DFT results

formula, case, method, remark, "IIR per cell (in-plane, x + y) [km/mol]"
amorphous SiO2 with 4.1 OH per nm², "band of the rock of CH3 bonded to O (2 modes per cell) at the reacting site after the step O-H* + SiMe3(OMe) → O-SiMe2(OMe)* + CH4, 1.5 nm² cell", DFT-PBEsol, "not checked against measurements; one small patch, and a learned potential made the glass; the product may have lower forms; rough, from few k-points", 11